First-principles data

When NbCoB$_2$ (Pnma, no. 62) is calculated with PBEsol, the energy of formation is -0.70 eV/atom.

When BaSi$_6$N$_8$ (Imm2, no. 44) is calculated with r2SCAN, the energy of formation is -1.32 eV/atom.

When Sc$_5$Te$_3$ (P6$_3$/mcm, no. 193) is calculated with r2SCAN, the energy of formation is -0.92 eV/atom.

We ran r2SCAN+rVV10 on RbBS$_2$ (R$\bar{3}$c, no. 167) and found that its energy of formation is -1.02 eV/atom.

We ran r2SCAN on Mg$_3$Al (Pm$\bar{3}$m, no. 221) and found that its energy of formation is 0.01 eV/atom.

We ran r2SCAN+U on NaDyTi$_2$O$_6$ (Pmn2$_1$, no. 31) and found that its energy of formation is -3.35 eV/atom.

When antiperovskite Mn$_4$N (Pm$\bar{3}$m, no. 221) is calculated with r2SCAN, the energy of formation is -0.31 eV/atom. When Mn4N (Pm-3m) is measured, the formation enthalpy is -30.5 kcal/mol (ε, 298 K).

When NbMn$_2$B$_4$ (Immm, no. 71) is calculated with r2SCAN, the energy of formation is -0.60 eV/atom.

When Na$_2$O (Fm$\bar{3}$m, no. 225) (treated as non-magnetic) is calculated with r2SCAN, the energy of formation is -1.36 eV/atom. In experiments on Na2O (Fm-3m), the formation enthalpy is -414.22 kJ/mol (298.15 K).

When PdCrTe$_4$ (P2/m, no. 10) is calculated with r2SCAN+rVV10, the energy of formation is -0.35 eV/atom.

When Y$_2$AuS (Cmcm, no. 63) is calculated with PBEsol, the energy of formation is -1.51 eV/atom.

We ran HSE06 on CaLuCuS$_3$ (Cmcm, no. 63) and found that its energy of formation is -1.81 eV/atom.

When SmHfF$_7$ (P2$_1$, no. 4) is calculated with r2SCAN+rVV10, the energy of formation is -4.26 eV/atom.

When Ba$_2$CaP$_2$ (Ibam, no. 72) is calculated with r2SCAN+rVV10, the energy of formation is -1.28 eV/atom.

We ran r2SCAN on Cu2MgIn2S5 (C2221) and found that its energy of formation is -0.83 eV/atom.

We ran r2SCAN on Be$_2$Ge$_2$AsP$_3$ (C2, no. 5) and found that its energy of formation is -0.31 eV/atom.